Computed values

CaMgSe2 (R-3m)
functional: LDA
remark: without LO-TO splitting
highest-frequency Γ mode without LO–TO splitting: 291 1/cm